Formula; System; Functional; Remark; Result
C substituting for Si close to the interface of SiO2 with the polar 4H-SiC surfaces; 0.8 Å into the 4H-SiC from interface 1, the Si face, (0001), of 4H-SiC against SiO2, at a site bonded to 3 C + 1 O; HSE06; one site in one model; "total spin magnetisation in charge state +2 0.00 μB; d(C–C), shortest bond of the C atom, q = +2 1.276 angstrom; IAO-based partial atomic charge on C at total charge +2 -0.36 e"
V_O+NH near the interface of amorphous SiO2 on amorphous InGaZnO4; 0.8 Å into the amorphous InGaZnO4 from interface 1; HSE06; one site in one model; "total spin magnetisation in charge state +1 1 μB; max. Hirshfeld spin per atom (N, q = +1) 0.78 μB"
V_O+NH near the interface of amorphous HfO2 on amorphous In2O3; 0.6 Å into the amorphous In2O3 from interface 1; HSE06; one site in one model; "total spin magnetisation in charge state +1 1 μB; max. Hirshfeld spin per atom (O, q = +1) 0.63 μB"
H_ad on free-standing ML 2H-WSe2; -; HSE06; "the same atoms are lower as another defect; such sites, shapes and spins missed their lab check"; "total spin magnetisation (q = +1) 0.0 μB; nearest-neighbor H–W distance in charge state +1 1.75 angstrom; height of the H atom above the outermost atomic plane (q = +1) 0.14 angstrom; Bader charge on H (q = +1) -0.07 e; total spin magnetisation (q = 0) 1 μB; nearest-neighbor H–Se distance in charge state 0 1.56 angstrom"
silicon vacancy (V_Si) near the interface of SiO2 with (001)-oriented Si0.75Ge0.25 coherently strained to silicon; 0.6 Å into the Si0.75Ge0.25 from interface 2, at a site bonded to 2 O + 2 Si; HSE06; one site in one model; "total spin magnetisation in charge state -2 0.00 μB; smallest O-Si spacing across the vacancy for defect charge -2 1.64 angstrom"
an O vacancy near the interface of monoclinic HfO2(001) on amorphous SiO2; 4.8 Å into the amorphous SiO2 from interface 1, at a site bonded to 2 Si; HSE06; one site in one model; "total spin magnetisation in charge state +1 1 μB; R_min(Si-Si) across the vacancy (charge +1) 3.08 angstrom; max. Hirshfeld spin per atom (Si, q = +1) 0.35 μB"
V_O–2H complex near the interface of a-HfO2 on a-InGa3Zn2O8; 2.5 Å into the amorphous InGa3Zn2O8 from interface 1; HSE06; one site in one model; "total spin magnetisation in charge state +1 1 μB; max. Hirshfeld spin per atom (In, q = +1) 0.41 μB"
interstitial oxygen near the interface between amorphous Al2O3 and the underlying amorphous InGaZnO4; 5.3 Å into the amorphous InGaZnO4 from interface 2, bonded to 1 Ga + 1 O + 1 Zn at charge +2, bonded to 1 Ga + 2 In at charge -2; HSE06; "one site in one model; its depth differs with its charge"; "total spin magnetisation in charge state -2 0.00 μB; shortest bond length of the O atom, to Ga, charge state -2 1.875 angstrom; IAO-based partial atomic charge on O at total charge -2 -0.83 e"